DFT results

## substrate-free ZrO₂ film with a thickness of 8 cation layers, cut parallel to the (011) plane of the polar Pca21 crystal, c-axis polarization, NH-for-O substitution on both sides of the slab (1 per side, cell area 38 Å²)
PBEsol on r2SCAN+rVV10 geometries results
remark: not checked against measurements; it may have no barrier to the lower form; sensitive to the arrangement of H; only metastable
vacuum level step across the film (positive-polarization side minus negative-polarization side): -0.98 eV

## a free-standing (001) film of 8 cation layers cut from polar orthorhombic (Pca21) Hf0.5Zr0.5O2, polar axis c, Hf and Zr in alternate planes, 1×2 cell, with 1 × (O²⁻ added on the positive face and O²⁻ taken off on the negative face) per 53 Å² cell
r2SCAN+rVV10 results
remark: not checked against measurements
vacuum level step across the film (positive-polarization side minus negative-polarization side): -0.49 eV